| Crystal | Theory | Shortest adsorbate-to-substrate C–Pt bond distance [angstrom] | Longest carbon-carbon bond length in the adsorbate [angstrom] |
|---|---|---|---|
| MeCp adsorbed on Pt(111) | rev-vdW-DF2 | 2.10 | 1.50 |